Simulation summary

With r²SCAN, we obtain for Nb5Pd2 in I4/mmm an orbital-resolved DOS at EF for Nb 4d (eV⁻¹ per Nb atom) of 0.95 and an orbital-resolved DOS at EF for Pd 4d (eV⁻¹ per Pd atom) of 0.22.